Simulation summary

compound	symmetry	case	functional	remark	E_f [eV]
Au₂PbP₂	Cmcm	neutral vacant P site, vs. pure elements, 30 atoms/cell	PET-MAD-S 1.6 (machine-learned potential)	-	2.07
rock-salt yttrium bismuthide	Fm3̄m	neutral vacant Y site, Y-rich environment, 32 atoms per supercell	PW91	doubtful: it includes the strain energy of another functional's geometry	3.42
AgCu₄Al₅	Cm	neutral Al antisite on the Cu site (next to 7 Al and 4 Cu), vs. pure elements, 30 atoms/cell	PBEsol	-	1.10
Mg₃CdCu₈	P4̄m2	neutral vacant Mg site (next to 12 Cu and 4 Mg), vs. pure elements, 24 atoms/cell	PBEsol	-	1.79
Sn₃Si₅Ge₈	P1	neutral vacant Ge site (site 5 of 8), vs. pure elements, 32 atoms/cell	LDA	doubtful: it includes the strain energy of another functional's geometry	3.07
Li₃Al₂GaO₆	C2/m	neutral vacant O site (site 2 of 2), vs. pure elements, 48 atoms/cell	MACE-MPA-0 (machine-learned potential)	-	6.60
L12 Cu₃Ag	Pm3̄m	neutral vacant Cu site, Ag-rich environment, 32 atoms per supercell	r2SCAN	-	0.93
Hf₂GeSiO₈	I4̄	neutral vacant Hf site (site 2 of 2), vs. pure elements, 24 atoms/cell	PBEsol	-	17.92
Ga₄TeSe₂S	P3m1	neutral Te antisite on the S site, vs. pure elements, 32 atoms/cell	MACE-MPA-0+D3(BJ) (machine-learned potential)	-	0.72
cubic STO	-	neutral H interstitial, vs. pure elements, 40 atoms/cell	SCAN	doubtful: it includes the strain energy of another functional's geometry	3.49
In₃AlP₄	Pmm2	neutral vacant Al site, vs. pure elements, 32 atoms/cell	PBE	-	4.89
cooperite (platinum(II) sulfide)	-	neutral S antisite on the Pt site, -0.75% biaxial (001) strain, 32-atom supercell, S-rich conditions	r2SCAN	doubtful: it includes the strain energy of another functional's geometry	0.85
Zn₂SSe	P4̄m2	neutral vacant Se site, referenced to the elemental phases, 32 atoms per supercell, biaxial ε_∥ = -1% in (001)	PBEsol	doubtful: it includes the strain energy of another functional's geometry	3.62
BN	Fmm2	neutral O interstitial, 24-atom cell, B-rich	r2SCAN	doubtful: it includes the strain energy of another functional's geometry	1.77
NbP (niobium phosphide)	I4₁md	neutral vacant Nb site, +1% biaxial (001) strain, 36-atom supercell, P-rich conditions	PBEsol	doubtful	2.61
HfNbC2	P4/mmm	neutral Nb vacancy, 32-atom cell, from the pure elements	PBE	doubtful: it includes the strain energy of another functional's geometry	6.00